DFT results

Sn₂CdMgO₆ (space group Pmn2₁, no. 31), (001) biaxial strain, ε = -0.75% | PBEsol | energy relative to the unstrained cell: 1.385 meV/atom | mean in-plane stress, positive in tension: -2.318 GPa
Ga2AlSb3 (space group I-4m2), +2.25% shear strain between [110] and [001] | optB88-vdW | energy relative to the unstrained cell: 1.542 meV/atom | shear stress: 0.744 GPa
TiZrO₄ (space group Cmmm, no. 65), (100) biaxial strain, ε = -2.4% | PBEsol | energy relative to the unstrained cell: 23.52 meV/atom | mean in-plane stress, positive in tension: -14.26 GPa
ScHS₂ (space group Cmc2₁, no. 36), (010) biaxial strain, ε = +1.5% | PBE+D3(BJ) | energy relative to the unstrained cell: 2.875 meV/atom | mean in-plane stress, positive in tension: 1.651 GPa
Hf3NbO8 (space group P-4m2), -2% biaxial strain in the (001) plane | PET-OMat-S (machine-learned potential) | energy relative to the unstrained cell: 15.71 meV/atom | mean in-plane stress, positive in tension: -11.55 GPa
NaSbTe₂ (space group R3̄m, no. 166), uniaxial strain ε = +3.6% along [0001] | PBEsol | energy relative to the unstrained cell: 3.497 meV/atom | uniaxial stress, positive in tension: 1.102 GPa | hole mass (harmonic mean over directions): 0.594 m_e
MoW3S8 (space group Imm2), +1.6% biaxial strain in the (001) plane, other dimensions held | MACE-MPA-0+D3(BJ) (machine-learned potential) | energy relative to the unstrained cell: 5.165 meV/atom | mean in-plane stress, positive in tension: 2.781 GPa
TiZrCl₈ (space group P2, no. 3), (001) biaxial strain, ε = +0.5% | r2SCAN+D3(BJ) | energy relative to the unstrained cell: -0.037 meV/atom | mean in-plane stress, positive in tension: 0.208 GPa
half-Heusler FeTaSb (space group F4̄3m, no. 216), uniaxial strain ∥ [110]: +3%, transverse dimensions constant | PBE | energy relative to the unstrained cell: 13.22 meV/atom | uniaxial stress, positive in tension: 7.902 GPa
RuW7 (space group Im-3m), +1.6% uniaxial strain along [111] | GFN1-xTB (tight binding) | energy relative to the unstrained cell: 4.730 meV/atom | uniaxial stress, positive in tension: 5.383 GPa
YScN2 (space group P4/mmm), +5.4% shear strain between [001] and [110] | PBEsol | energy relative to the unstrained cell: 16.54 meV/atom | shear stress: 7.669 GPa
NbTaTl₂O₆ (space group P4/mmm, no. 123), uniaxial strain ε = +3% along [110] | r2SCAN (remark: doubtful: it includes the strain energy of another functional's geometry) | energy relative to the unstrained cell: 4.805 meV/atom